Simulation summary

Si-O bond breaking by HF(aq) together with H3O⁺(aq) in a cluster model of HSQ (SiH3-OSiH3), 3 more waters included explicitly, 1 mol dm⁻³ etchant with its components already associated, proceeds associatively by DLPNO-CCSD(T)/CBS//B3LYP-D4 plus ωB97M-V/SMD solvation (remark: this method missed its lab check; the change with temperature is unreliable) -> log10 of the reaction rate per bond in 1/s from the Eyring equation at 80 °C with the preassociated etchant complex at 1 M 2.3
a 5-layer stack of MoS2 in AbA CaC BcB AbA BaB stacking, sites lettered from the bottom, anions in capitals by optB86b-vdW (remark: not checked against measurements) -> fixed lattice constant (a = a_monolayer) 3.161 Å, interlayer binding energy per interface 25.26 meV Å⁻², potential step (top vacuum minus bottom vacuum) 177.9 mV, out-of-plane 2D polarisation (positive upwards) 1.575 pC/m
β-silicon nitride (#176), phosphorus substituting for silicon (P_{Si}), q = -1, P relaxed into a vacancy–P_i-like complex, phonon–electron scattering omitted, n_def = 1 × 10^20 cm^-3, directional avg. by PBEsol (partly with r2SCAN force constants) + T-matrix and Boltzmann transport (remark: the same calculation in r2SCAN missed its lab check on dopants that give free carriers; the defect's scattering is probably a little low; this method makes the pure crystal's conductivity far too high) -> added lattice thermal resistivity Δ(1/κL) at 300 K 4.7 m K/kW
a free-standing (011) film of 7 cation layers cut from polar orthorhombic (Pca21) ZrO2, polar axis c, bare by r2SCAN+rVV10 (remark: not checked against measurements; it may have no barrier to the lower form; only metastable) -> film-center polar displacement along the bulk polar direction divided by the bulk polar displacement 64 %, magnitude of the in-plane cation off-centering relative to the anions at the slab center 0.201 Å, out-of-plane cation displacement relative to the anions at the slab centre (towards the positive face) 0.068 Å
ferroelectric orthorhombic hafnium oxide, copper substituting for hafnium (Cu_{Hf}) by r²SCAN (remark: the spin is unsure) -> on-site magnetic moment of Cu in the +4 charge state, integrated over the PAW sphere 0.13 μB, on-site magnetic moment of Cu in the +1 charge state, integrated over the PAW sphere 0.91 μB, on-site magnetic moment of Cu in the -1 charge state, integrated over the PAW sphere 0.92 μB, on-site magnetic moment of Cu in the -2 charge state, integrated over the PAW sphere 0.68 μB
hydroxylated α-cristobalite SiO2(101) (4.9 OH/nm², single silanols), etch step (*O)3SnF + HF(g) + H2O(g) → (*O)2SnF2···*OH + H2O(g) (HF adding across the Sn-O back bond, with H2O as the proton's relay; Sn in place of the reacting Si atom), supercell cross-section 1.63 nm² by HSE06-D3(BJ)//r2SCAN+rVV10 (remark: r2SCAN+rVV10 missed its lab check on barriers; no saddle was found; the barrier from the intact adsorbed state is unknown) -> overall Ea (max. rise from any state to a later one, incl. desorption) 0.78 eV
AlH(EtCp) adsorbed on Al/Ir-terminated IrAl(110) by r2SCAN+rVV10//rev-vdW-DF2 (remark: the same calculation in rev-vdW-DF2 missed its lab check) -> formation energy referenced to solid Al and gas-phase CH4 and H2 4.66 eV
silicon, vanadium interstitial, charge +1, spin 2, about D2d symmetry, nucleus: Si with 4 Si at 2.35 to 2.36 Å, 6.1 Å from the atom with the most spin, mean of 8 alike by r2SCAN on HSE06 geometries (remark: the ground state is unsure; the isotropic part lacks core polarization) -> ²⁹Si Fermi contact term -1.99 MHz, anisotropic ²⁹Si hyperfine constant b (A∥ = a + 2b) -0.22 MHz
a shorted capacitor of polar (Pca21) Hf0.5Zr0.5O2 (111) between Ru(0001) electrodes, 6 cation planes thick, ordered alloy, hcp Ru strained to fit the film, abrupt single-domain model, polarization counted from cubic fluorite, with 1/2 N added for each outermost cation at its top interface, polarized toward the top interface by RPBE on r2SCAN+rVV10 geometries (remark: not checked against measurements; includes any change in the interface's reconstruction) -> nitridation energy of the stoichiometric interface (relative to N2 at 0 K, uncorrected) -0.42 eV per N added
InGaZnO4 in the amorphous phase, Zn atom (bonded to 5 O; 2.49 Å from the defect) at interstitial H (charge +1; as a hydroxyl; nearest metals Ga at 2.3 Å, Zn at 2.5 Å, Zn at 2.5 Å, In at 2.6 Å and Zn at 2.7 Å) by r²SCAN (remark: not checked against measurements; a learned potential made the glass; without the cell's charged background, about 0.2 eV higher per unit of positive charge; with the core hole its sign may differ) -> Zn 1s XPS binding energy shift (initial-state approximation) referenced to the mean of all Zn sites in the defect-free film 0.15 eV, initial-state Zn 1s core-level binding energy shift relative to the same atom in the defect-free structure 0.12 eV
diamond-cubic Ge (Fd-3m), B on Ge's site next to a vacancy of Ge, at the measured lattice, charge 0, spin 1/2, about Cs symmetry by PBEsol on HSE06 geometries (remark: sensitive to the k-mesh) -> total spin-up minus spin-down population of the B atoms 0.02 electrons, total spin-up minus spin-down population of the Ge atoms 0.98 electrons
SiO2/4H-SiC stack with (0001) and (000-1) interfaces (model 2), mean line of the regular C atoms inside the 4H-SiC in a stack by PBEsol ΔSCF on HSE06 geometries (remark: one small model of the interface) -> binding energy of the carbon 1s core level from the top of the 4H-SiC valence band, calibrated using one experimental line 282.26 eV
bond cleavage in gaseous TaClBr⁻ yielding TaBr⁻ and a neutral Cl atom by ωB97M-V//ωB97X-D3(BJ) (remark: not checked against measurements; includes a large, rough spin-orbit shift; a ground state's spin is unsure) -> 0 K dissociation energy 5.41 eV
fluorinated bixbyite In2O3(111), with 3.4 F per nm², reaction In(Me2amd)* + 2 F* → In vacancy + InF2(Me2amd)(g) (Me2amd = N,N'-dimethylacetamidinate) at a top In atom (originally bonded to 3 O and 3 F), 1.78 nm² cell by r2SCAN+rVV10 (remark: not checked against measurements; a state may be metastable) -> ΔE_des of the etch product 5.78 eV
4H-silicon carbide (#186), iron interstitial (Fe_{i}), spin state with total moment 2 μB for defect charge 0 and 1 μB for defect charge -1 by r²SCAN (remark: such energies were too low in their lab check) -> vertical emission energy for radiative capture of an electron by the defect in charge state 0 0.21 eV, vertical defect-to-conduction-band transition energy, initial charge -1 0.97 eV, vertical PL energy, valence band hole captured by the defect at q = -1 1.63 eV, E_opt (vertical), hole photoionization to the valence band from charge 0 2.40 eV
5-layer stack of WS2 in AbA BcB CbC AcA CbC stacking, site letters run upward through the stack, cations lowercase and anions uppercase by rev-vdW-DF2 (remark: not checked against measurements) -> VBM relative to the vacuum level above -5.380 eV, vacuum-aligned CBM (top-side vacuum reference) -4.304 eV
one H2S molecule on freestanding O-doped porous graphene (pore of one missing six-atom ring, 6 substitutional O atoms at the rim) by transition-state theory on rev-vdW-DF2 on r2SCAN+rVV10 geometries (remark: not checked against measurements; rough, by a factor of ten or more; no tunnelling) -> log10 of the through-sheet barrier-crossing rate (s⁻¹ per pore, from the gas phase at 1 bar, 25 °C) -14.2, log10 of the through-sheet barrier-crossing rate (s⁻¹ per pore, from the gas phase at 1 bar, 400 °C) -3.4
amorphous In-Ga-Zn oxide (In:Ga:Zn = 1:3:6), O atom (neighbours Ga at 1.83 Å (which has 4 O), Zn at 2.05 Å (4 O), Zn at 2.20 Å (4 O), In at 2.24 Å (5 O); 3.28 Å from the defect) at an O vacancy (charge +2; the missing O was bonded to 1 Ga and 3 Zn; nearest metals Zn at 2.1 Å, Zn at 2.4 Å, Ga at 2.5 Å, Ga at 2.9 Å and Zn at 3.2 Å) by r2SCAN with a full core hole (remark: such values missed their lab check; a learned potential made the glass; the structure isn't a minimum in HSE06; includes a lasting rearrangement of the glass) -> O K-edge absorption onset shift relative to the same atom without the defect 0.15 eV, O K-edge absorption centroid shift relative to the same atom without the defect -0.04 eV
atomic B adlayer on Co(0001), cell cross-section 0.85 nm^2 by rev-vdW-DF2 (remark: the surface itself rearranges; lies above a mixture of thinner and denser layers in rev-vdW-DF2) -> Φ at 16.5 adsorbates per nm² 5.70 eV, layer-averaged Bader charge of the adsorbates at a surface density of 16.5 nm⁻² -0.10 e, Φ at 18.8 adsorbates per nm² 5.64 eV, layer-averaged Bader charge of the adsorbates at a surface density of 18.8 nm⁻² -0.10 e
a regular O atom near the interface of HfO2/SiO2 on Si(001), 1.0 Å into the amorphous SiO2 from interface 1, the upper (001) face of Si against SiO2, total charge +1, reaction: H in a bond of the channel → H on the interface's O by r²SCAN (remark: one path at one site in one model; not checked against measurements) -> activation energy of the reverse reaction 1.12 eV
reaction H2* + Cl* → HCl* + H* on Rh(111) precovered with 4.0 Cl per nm², cell cross-section 1.01 nm^2 by r2SCAN+rVV10//rev-vdW-DF2 (remark: the same calculation in rev-vdW-DF2 missed its lab check on clean surfaces' barriers; a stray imaginary mode, so a lower structure may lie near; DFT didn't follow the whole path; the slab's lower magnetic state isn't used; the clean surface's value is doubtful; it binds differently on the clean surface; the top lies below the separated reactants or products) -> change in transition-state energy from the clean surface, with both energies relative to the gas -0.49 eV
NiAl (Pm-3m), Mg migration by the vacancy mechanism, on Al's site, paired with a vacancy of Al, rich limits set by the pure elements or spontaneous vacancies, ignoring other compounds by r²SCAN (remark: this method missed its lab check; an upper bound; diffusion in real samples may be far faster) -> activation energy of diffusion with equilibrium vacancies, Ni-rich 3.00 eV, activation energy of diffusion with equilibrium vacancies, Al-rich 4.05 eV
Ga2O3 in the amorphous phase, Ga atom (bonded to 5 O at 1.92 to 1.99 Å) (the higher in coupling of 2 such), defect-free, melt-quenched sample 2 by LAK on r2SCAN geometries (remark: such values missed their lab check; a learned potential made the glass) -> nuclear quadrupole coupling constant C_Q of ⁷¹Ga -13.3 MHz
free pair of neutral argon atoms, head-on approach along the lowest potential curve found, at the stated c.m. energy by scalar-relativistic PBE0 (remark: the same calculation in r2SCAN missed its lab check on noble gases' repulsion below 80 eV) -> apsis of the collision at 1000 eV 0.4554 Å, apsis of the collision at 3000 eV 0.2934 Å
wurtzite GaN with 50% Sc on the cation sublattice, cell and ions relaxed to zero stress, one Ga24Sc24N48 SQS cell, single ferroelectric domain by r2SCAN+rVV10 (remark: not checked against measurements) -> piezoelectric tensor component e33 2.75 C/m2, piezoelectric tensor component e31 -0.62 C/m2, piezoelectric tensor component e15 -0.19 C/m2, e31,f piezoelectric coefficient of a substrate-clamped film -3.03 C/m2
SiBrN(CH3)2_ads → SiN(CH3)2_ads + Br_ads on silicon-terminated NbSi2(10-12) by optB88-vdW//rev-vdW-DF2 (remark: the same calculation in rev-vdW-DF2 missed its lab check) -> energy barrier for the surface reaction from the adsorbed initial state 0.59 eV
Pb at the Σ9 (221)[1-10] symmetric tilt grain boundary in fcc Cu, one solute atom per 0.77 nm² by r²SCAN (remark: not checked against measurements) -> solute energy at the most stable free-surface site on either side of the fracture, relative to substitutional solution in bulk Cu (negative = segregates) -2.58 eV
the gas-phase dissociative electron attachment e⁻ + GeMe(CF3) → GeMe⁻ + CF3 by r2SCAN-D4//ωB97X-D3(BJ) (remark: not checked against measurements) -> reaction threshold energy from thermochemistry at 0 K 1.64 eV
clean RuAl(110) slab, surface Ru atom (bonded to 6 Al and 4 Ru, and to N of the adsorbate; 0.2 Å above the adsorbate-free surface's top heavy atom) beside reacted SiMe3(NHSiMe3) (split into C5H16NSi2 (on Ru) and CH3 (on Ru)), adsorbed at an areal density of 1.00/nm² by RPBE ΔSCF on r2SCAN+rVV10 geometries (remark: its lab check passed, but had no case like this; its calibration, in a metal, may not carry over; other products may be lower) -> Ru 3d5/2 binding energy (referenced to the Fermi level, calibrated to one measured line) 278.93 eV
an O vacancy near the interface of amorphous Al2O3 on amorphous InGa3Zn2O8, 0.3 Å into the amorphous InGa3Zn2O8 from interface 1, at a site bonded to 1 Al + 1 Ga + 1 Zn by r²SCAN (remark: one site in one model; includes a wider rearrangement of the stack; not converged with the cell's size; a lower structure may be missing; the same calculation in HSE06 missed its lab check) -> U_eff = E(q+1) + E(q−1) − 2E(q) at q = +1 -0.95 eV
unimolecular decomposition TiCl(NH2)2⁻ → NH2 + TiCl(NH2)⁻ in vacuum by ωB97M-V//ωB97X-D3(BJ) (remark: not checked against measurements; a ground state's spin is unsure) -> 0 K dissociation energy 3.66 eV
hydrogenated amorphous silicon (a-Si:H) containing 10% hydrogen (H12Si108 supercell), reaction Si-H + H2 → Si-H + H2 of one molecule with one Si-H bond, for a typical Si–H bond of 1.5 Å, d(Si–H) = 1.50 Å and d(Si–Si) = 2.38, 2.39, 2.41 Å at the attacked Si, departing H coordinated to 1 Si by r2SCAN+rVV10 (remark: barely checked against measurements; a learned potential made the glass; other bonds change too; some cells of the glass have a lower form; probably about 0.2 eV too low, to judge by coupled cluster on molecules) -> energy of the activated complex relative to the free gas and the bare glass 2.47 eV